DFT results

* adsorbate-free Ru(0001) against model SiOCH (methylated a-SiO2, 2.8 Si-bound CH3 and 1.4 OH per square nanometre), initial uptake of bis(ethylcyclopentadienyl)ruthenium after the inhibitor hexafluoroacetylacetone (enol) (100 Pa; a layer with a one-molecule gap in each cell wherever it stays), P_prec = 10 Pa: transition-state theory on r2SCAN+rVV10 (no better than guessing on published processes) (remark: this method missed its lab check on sticking probabilities; first steps on ideal surfaces, not a film's selectivity; one patch of a glass that a learned potential made; the limits are for a further step that takes 1 s or no time; the slab may have a lower form; this approach missed its lab check on selectivity; uptake on Ru(0001) may be too high; uptake on SiOCH may be too high) lower limit of log_10[R_uptake(Ru(0001))/R_uptake(SiOCH)] at 150 °C 18.8, upper estimate of log10 of the uptake rate on Ru(0001) relative to SiOCH at 150 °C 22.8
* amorphous InGaZnO_x (In/Ga/Zn molar ratio 2/2/1), O atom (bonded to 1 In, 2 Ga and 1 Zn; 2.52 Å from the defect) at interstitial H (charge +1; as a hydroxyl; nearest metals Ga at 2.4 Å, In at 2.5 Å, Ga at 2.5 Å, Zn at 2.6 Å and Ga at 2.9 Å): r2SCAN meta-GGA (remark: such values missed their lab check; a learned potential made the glass) electric quadrupole coupling constant C_Q of the O-17 nucleus -3.22 MHz, electric field gradient asymmetry parameter 0.38
* gaseous BBr3, name: boron tribromide: B2GP-PLYP-D3(BJ)//ωB97X-D3(BJ) vertical IE 10.41 eV, adiabatic ionisation potential (AIP) 10.33 eV
* monoclinic gallium oxide, pair made of interstitial H and interstitial H, charge 0, Cs symmetry, local vibrational mode: the highest of 4, mainly a stretch of H-H: RPBE at r2SCAN's lattice (remark: the structure may be metastable in r2SCAN) ν_harm 4299 1/cm